MACE-MPA-0 (machine-learned potential) gives InZnSiN3 (space group #9) ((001) plane strained biaxially by +1.2%) an energy relative to the unstrained cell of 3.430 meV/atom and a mean in-plane stress, positive in tension of 3.667 GPa. PET-OMat-S (machine-learned potential) gives AgAlSb4O12 (space group P2/m) (+6.75% shear strain between [100] and [010]) an energy relative to the unstrained cell of 6.118 meV/atom and a shear stress of 2.253 GPa. PET-OMAD-S (machine-learned potential) predicts that Ruddlesden-Popper Ba2PbO4 (space group I4/mmm) (+3.6% shear strain between [001] and [110]) has an energy relative to the unstrained cell of 2.641 meV/atom and a shear stress of 1.359 GPa. PET-OMat-S (machine-learned potential) gives Ga2NP (space group P3m1) (-0.75% uniaxial strain along [11-20]) an energy relative to the unstrained cell of 0.416 meV/atom and a uniaxial stress, positive in tension of -1.120 GPa. DFT (LDA) gives trirutile-type lithium hexafluorotitanate (-1.5% [100] uniaxial strain) an energy relative to the unstrained cell of 0.459 meV/atom and a uniaxial stress, positive in tension of -0.739 GPa. PET-OMat-S (machine-learned potential) predicts that Pb2Se2VO8Cl (space group #4) (shear strain of +0.75% between the [010] and [100] directions) has an energy relative to the unstrained cell of 0.083 meV/atom and a shear stress of 0.195 GPa. PET-OMat-S (machine-learned potential) gives a 2D sheet of NbWS2Se2 (-0.5% uniaxial strain along the shortest lattice vector) an energy relative to the unstrained cell of 0.156 meV/atom and a uniaxial stress, positive in tension of -0.381 N/m. non-SCC DFTB (tight binding) gives orthorhombic tridymite (SiO2) (space group C2221) (+1.5% biaxial strain in the (001) plane) an energy relative to the unstrained cell of 1.475 meV/atom and a mean in-plane stress, positive in tension of 1.136 GPa. DFT-PBE predicts that a sheet of MoSe2 (-0.5% biaxial strain in its plane) has an energy relative to the unstrained cell of 0.779 meV/atom and a mean in-plane stress, positive in tension of -0.689 N/m. PET-OMat-S+D3(BJ) (machine-learned potential) gives HfSn3Se8 (space group #164) ((0001) plane strained biaxially by -1.2%) an energy relative to the unstrained cell of 3.042 meV/atom and a mean in-plane stress, positive in tension of -1.611 GPa. SevenNet-l3i5 (machine-learned potential) predicts that ZrTiN2 (space group #166) ((0001) plane strained biaxially by +1.6%) has an energy relative to the unstrained cell of 6.899 meV/atom and a mean in-plane stress, positive in tension of 6.232 GPa. DFT-PBEsol predicts that Ga2AlAs3 (space group #44) ((001) plane strained biaxially by +4.5%) has an energy relative to the unstrained cell of 28.91 meV/atom and a mean in-plane stress, positive in tension of 4.266 GPa. PET-MAD-S 1.6 (machine-learned potential) gives W4MoN5 (space group Cm) (+1% uniaxial strain along [100]) an energy relative to the unstrained cell of 1.066 meV/atom and a uniaxial stress, positive in tension of 3.391 GPa. PBE+D3(BJ) predicts that indium arsenide ((001) plane strained biaxially by -1%) has an energy relative to the unstrained cell of 1.212 meV/atom and a mean in-plane stress, positive in tension of -0.705 GPa. MACE-MPA-0 (machine-learned potential) predicts that Ir2Pd2GeSi (space group #156) (+1.5% biaxial strain in (10-10), no Poisson relaxation) has an energy relative to the unstrained cell of 6.312 meV/atom and a mean in-plane stress, positive in tension of 4.292 GPa. GFN1-xTB (tight binding) predicts that HfTi3O8 (space group #8) (-2.25% biaxial strain in (001), no Poisson relaxation) has an energy relative to the unstrained cell of 11.45 meV/atom and a mean in-plane stress, positive in tension of -7.711 GPa. SevenNet-0 (machine-learned potential) predicts that ScInGa2O6 (space group #146) (+2% [1-100] uniaxial strain) has an energy relative to the unstrained cell of 2.551 meV/atom and a uniaxial stress, positive in tension of 3.595 GPa. DFT-PBE gives Li2TaNbO6 (space group #146) ((0001) plane strained biaxially by +2%) an energy relative to the unstrained cell of 5.091 meV/atom and a mean in-plane stress, positive in tension of 3.969 GPa. DFT-PBE predicts that In2AsP (space group #115) (-2% [001] uniaxial strain) has an energy relative to the unstrained cell of 1.531 meV/atom and a uniaxial stress, positive in tension of -0.887 GPa. PET-OMat-S (machine-learned potential) gives V3CrO8 (space group #12) ((100) plane strained biaxially by +3%) an energy relative to the unstrained cell of 13.73 meV/atom and a mean in-plane stress, positive in tension of 7.550 GPa. SevenNet-l3i5 (machine-learned potential) predicts that Pt2Ru3 (space group I4/mmm) (+0.8% biaxial strain in the (001) plane) has an energy relative to the unstrained cell of 1.544 meV/atom and a mean in-plane stress, positive in tension of 2.064 GPa. GFN1-xTB (tight binding) gives Ga5P2As3 (space group #119) (-1% [100] uniaxial strain) an energy relative to the unstrained cell of 0.653 meV/atom and a uniaxial stress, positive in tension of -0.915 GPa. DFT (r2SCAN) predicts that Ti3Ta3Ru4Cu2 (space group #164) (+2.4% biaxial strain in (0001), no Poisson relaxation) (remark: doubtful) has an energy relative to the unstrained cell of 25.51 meV/atom. PET-OMat-S (machine-learned potential) gives SrMnSbF (space group #129) (-1.5% [001] uniaxial strain) (remark: doubtful: it relaxed to a cell whose proportions differ from the given one's by over 8%) an energy relative to the unstrained cell of 0.906 meV/atom and a uniaxial stress, positive in tension of -0.760 GPa. SevenNet-l3i5 (machine-learned potential) gives SrFeCO2 (space group #123) ((100) plane strained biaxially by -2.4%) an energy relative to the unstrained cell of 6.522 meV/atom and a mean in-plane stress, positive in tension of -3.006 GPa. DFT-PBEsol predicts that NaLiTa2O6 (space group #146) (+1.5% [1-100] uniaxial strain) has an energy relative to the unstrained cell of 1.394 meV/atom and a uniaxial stress, positive in tension of 2.905 GPa. DFT-PBEsol gives calcite-type aluminum orthoborate (+3% biaxial strain in (0001), no Poisson relaxation) an energy relative to the unstrained cell of 25.92 meV/atom and a mean in-plane stress, positive in tension of 16.94 GPa. CHGNet 0.3.0 (machine-learned potential) gives ZnB2CSi (space group Pmn21) (-1.2% uniaxial strain along [100]) an energy relative to the unstrained cell of 1.051 meV/atom and a uniaxial stress, positive in tension of -1.929 GPa. PET-OMat-S (machine-learned potential) predicts that FeCoPdCu (space group #47) (+3% biaxial strain in (001), no Poisson relaxation) has an energy relative to the unstrained cell of 24.31 meV/atom and a mean in-plane stress, positive in tension of 9.581 GPa. PET-OMAD-S (machine-learned potential) predicts that NbTi3C4 (space group #47) (+2.4% biaxial strain in (001), no Poisson relaxation) has an energy relative to the unstrained cell of 20.20 meV/atom and a mean in-plane stress, positive in tension of 12.60 GPa. DFT (r2SCAN) predicts that AuIn4 (space group #68) (+2% biaxial strain in (010), no Poisson relaxation) (remark: doubtful) has an energy relative to the unstrained cell of 6.717 meV/atom. PET-OMat-S (machine-learned potential) gives SnGe3O8 (space group P2) (+2% uniaxial strain along [001]) an energy relative to the unstrained cell of 3.490 meV/atom and a uniaxial stress, positive in tension of 5.459 GPa.